| Crystal | Theory | Remark | Rate per path of descending the step by a hop (25 °C) [s⁻¹] | Rate per path of descending the step by a hop (100 °C) [s⁻¹] | Rate per path of descending the step by a hop (250 °C) [s⁻¹] | Rate per path of descending the step by a hop (400 °C) [s⁻¹] |
|---|---|---|---|---|---|---|
| one adsorbed Rh atom at an A-type step (square, {100}-like step face) on Rh(111) | transition-state theory on r2SCAN+rVV10 with PBEsol's prefactor | this method missed its lab check on barriers; the slab's magnetism may be an artefact | 50 | 6900 | 1.9e+06 | 4.3e+07 |
| a single Cu adatom at an A step (with a square microfacet), with Ge in every second site of its edge, of Cu(111) | transition-state theory on PBEsol with r2SCAN+rVV10's prefactor | the same calculation in r2SCAN+rVV10 missed its lab check on barriers; the added element's arrangement is assumed | 300000 | 7.2e+06 | 2.6e+08 | 1.9e+09 |